Simulation summary

## Ba2InAl7 (P-4m2)
r²SCAN results
unscreened plasma energy of free electrons: 3.83 eV
least unscreened plasma energy over polarisations: 1.87 eV
lowest plasmon: 11.65 eV
sunlight absorbed by an opaque piece: 40 %
daylight through a 10 nm film: 13 %
width of hyperbolic range: 0.09 eV

## LaRu2Si2 (#139)
r²SCAN results
unscreened plasma energy of free electrons: 4.18 eV
least unscreened plasma energy over polarisations: 3.39 eV
sunlight absorbed by an opaque piece: 50 %
daylight through a 10 nm film: 28 %
mean interband ε2 from 800 to 2500 nm: 19

## TaFe4Co (#216)
r²SCAN results
unscreened plasma energy of free electrons: 3.15 eV
lowest plasmon: 9.56 eV
sunlight absorbed by an opaque piece: 39 %
daylight through a 10 nm film: 17 %
mean interband ε2 from 800 to 2500 nm: 47

## BaBr3 (#11)
r²SCAN+rVV10 results
unscreened plasma energy of free electrons: 3.73 eV
least unscreened plasma energy over polarisations: 0.02 eV
lowest plasmon: 3.47 eV
interband onset: 6.11 eV
width of clear window above plasmon: 2.65 eV
plasmonic quality −ε1/ε2 at 633 nm: 0.13

## Y6BiSb2Te3 (C2/m)
r²SCAN+rVV10 results
unscreened plasma energy of free electrons: 4.14 eV
least unscreened plasma energy over polarisations: 3.82 eV
lowest plasmon: 1.32 eV
width of clear window above plasmon: 0.00 eV
sunlight absorbed by an opaque piece: 58 %
daylight through a 10 nm film: 51 %

## FeCoP (#129)
r²SCAN results
unscreened plasma energy of free electrons: 2.00 eV
lowest plasmon: 22.27 eV
sunlight absorbed by an opaque piece: 44 %
daylight through a 10 nm film: 16 %
width of hyperbolic range: 0.00 eV
mean interband ε2 from 800 to 2500 nm: 29

## Ti2CrIr2AgAl2 (#115)
r²SCAN results
unscreened plasma energy of free electrons: 2.85 eV
least unscreened plasma energy over polarisations: 2.76 eV
lowest plasmon: 16.64 eV
sunlight absorbed by an opaque piece: 49 %
daylight through a 10 nm film: 20 %
width of hyperbolic range: 0.00 eV

## Ca2PdZn3Ga4 (#115)
r²SCAN results
unscreened plasma energy of free electrons: 6.01 eV
least unscreened plasma energy over polarisations: 4.89 eV
lowest plasmon: 13.07 eV
plasmonic quality −ε1/ε2 at 633 nm: 1.1
sunlight absorbed by an opaque piece: 30 %
daylight through a 10 nm film: 34 %

## Ti2WAl (Fm-3m)
r²SCAN results
unscreened plasma energy of free electrons: 3.58 eV
lowest plasmon: 18.86 eV
sunlight absorbed by an opaque piece: 41 %
daylight through a 10 nm film: 19 %
mean interband ε2 from 800 to 2500 nm: 37

## AgTi3Se6 (#148)
r²SCAN results
unscreened plasma energy of free electrons: 2.23 eV
least unscreened plasma energy over polarisations: 0.97 eV
lowest plasmon: 6.51 eV
sunlight absorbed by an opaque piece: 63 %
daylight through a 10 nm film: 53 %
width of hyperbolic range: 0.00 eV

## YNi4Cd (#216)
r²SCAN results
unscreened plasma energy of free electrons: 3.39 eV
lowest plasmon: 8.78 eV
plasmonic quality −ε1/ε2 at 633 nm: 0.66
sunlight absorbed by an opaque piece: 37 %
daylight through a 10 nm film: 30 %
mean interband ε2 from 800 to 2500 nm: 52

## MgZr2Cu2 (#127)
r²SCAN results
unscreened plasma energy of free electrons: 2.78 eV
least unscreened plasma energy over polarisations: 2.06 eV
lowest plasmon: 14.63 eV
plasmonic quality −ε1/ε2 at 633 nm: 0.18
sunlight absorbed by an opaque piece: 42 %
daylight through a 10 nm film: 26 %

## MnCo2InC (P4/mmm)
r²SCAN results
unscreened plasma energy of free electrons: 1.84 eV
lowest plasmon: 15.78 eV
sunlight absorbed by an opaque piece: 52 %
daylight through a 10 nm film: 27 %
mean interband ε2 from 800 to 2500 nm: 25

## BaNiIrCu (#160)
r²SCAN results
unscreened plasma energy of free electrons: 3.04 eV
least unscreened plasma energy over polarisations: 1.56 eV
lowest plasmon: 9.22 eV
sunlight absorbed by an opaque piece: 48 %
daylight through a 10 nm film: 24 %
width of hyperbolic range: 0.00 eV

## CaLa5Al3 (#193)
r²SCAN results
unscreened plasma energy of free electrons: 2.27 eV
least unscreened plasma energy over polarisations: 1.92 eV
lowest plasmon: 11.93 eV
plasmonic quality −ε1/ε2 at 633 nm: 0.26
sunlight absorbed by an opaque piece: 39 %
daylight through a 10 nm film: 22 %

## Cu4In3Sn (#25)
r²SCAN results
unscreened plasma energy of free electrons: 7.87 eV
least unscreened plasma energy over polarisations: 6.92 eV
lowest plasmon: 11.98 eV
plasmonic quality −ε1/ε2 at 633 nm: 0.71
sunlight absorbed by an opaque piece: 19 %
daylight through a 10 nm film: 16 %